Calculations on Mg$_6$As$_2$PBr$_3$ (R32) with DFT (PBEsol) yield a directional harmonic mean hole mass ⟨1/m$_h$*⟩⁻¹ of 0.494 m_0, a Voigt–Reuss–Hill shear modulus of 13.05 GPa, a Hill Young's modulus E$_H$ of 35.62 GPa, a largest normal-mode wavenumber at the simulation cell's Brillouin-zone center of 293.2 1/cm, a formation energy referenced to the P$\bar{6}$m2 phases of Mg$_2$PBr and Mg$_2$AsBr of -1.039 meV atom⁻¹ and a Poisson's ratio (Hill) of 0.364.
Calculations on Ti$_3$Pb$_2$SrO$_9$ (P4mm) with DFT (PBE) yield a static dielectric constant of 47.4.